Calculated properties

Zr in place of one Ru atom in the top plane of the Ru(10-10) surface | RPBE on rescaled rev-vdW-DF2 geometries (remark: the same calculation in rev-vdW-DF2 missed its lab check on pure metals) | substitution energy (Zr taken from solid Zr, Ru returned to solid Ru) -1.67 eV | segregation energy (from the like site 4.6 Å deep, negative if this site is favored) -1.28 eV
Sc in place of one Ti atom 2.8 Å below the Si/Ti-terminated C54-TiSi2(131) surface, axes a < b < c | RPBE on rescaled rev-vdW-DF2 geometries (remark: the same calculation in rev-vdW-DF2 missed its lab check on pure metals) | substitution energy (Sc taken from solid Sc, Ti returned to solid Ti) 0.75 eV | segregation energy (from the like site 4.6 Å deep, negative if this site is favored) 0.00 eV
substitutional Sb impurity at a lattice site 3.0 Å beneath the (100) surface of Mo | rev-vdW-DF2 (remark: this method missed its lab check on pure metals) | substitution energy (Sb taken from gaseous SbH3 minus 3/2 H2, Mo returned to solid Mo) -0.77 eV | segregation energy (from the like site 4.6 Å deep, negative if this site is favored) -0.48 eV
one Ag atom replacing an Si atom in the topmost plane of the tetragonal MoSi2(110) surface terminated by both Mo and Si | BEEF-vdW on rescaled rev-vdW-DF2 geometries (remark: the same calculation in rev-vdW-DF2 missed its lab check on pure metals) | substitution energy (Ag taken from solid Ag, Si returned to solid Si) 0.63 eV
substitutional S at the Ti site 1.1 Å below the Si/Ti-terminated Ti5Si3(0001) surface, S relaxes off the site | rev-vdW-DF2 (remark: this method missed its lab check on pure metals; metastable, as the impurity lies over 1 eV lower away from the site) | substitution energy (S taken from gaseous H2S minus H2, Ti returned to solid Ti) 2.24 eV | segregation energy (from the like site 3.8 Å deep, negative if this site is favored) 0.02 eV
Nb in place of one Al atom in the top plane of the Al/Ni-terminated NiAl(110) surface | BEEF-vdW on rescaled rev-vdW-DF2 geometries (remark: the same calculation in rev-vdW-DF2 missed its lab check on pure metals) | substitution energy (Nb taken from solid Nb, Al returned to solid Al) 1.43 eV | segregation energy (from the like site 4.2 Å deep, negative if this site is favored) -0.11 eV
Hf in place of one Si atom 3.4 Å below the Si/Ti-terminated TiSi(210) surface, axes b < c < a | r2SCAN+rVV10 on rescaled rev-vdW-DF2 geometries (remark: the same calculation in rev-vdW-DF2 missed its lab check on pure metals) | substitution energy (Hf taken from solid Hf, Si returned to solid Si) 3.95 eV | segregation energy (from the like site 5.0 Å deep, negative if this site is favored) 0.25 eV